Calculated properties

PBEsol run on CrFe3 (Pmmn) finished: lowest optical phonon at the zone centre (negative if imaginary) = 164.9 cm⁻¹
PBEsol run on SnGeSi4N8 (Pm) finished: mean electron mass = 0.43 m_e
PBEsol run on InSbSTe2 (Imm2), lattice parameters set to BiSbSTe2 values finished: density of states within about 0.2 eV of the Fermi level = 0.512 states/eV per atom
PBEsol run on TiVCu (Cmmm) finished: lowest optical phonon at the zone centre (negative if imaginary) = 121.6 cm⁻¹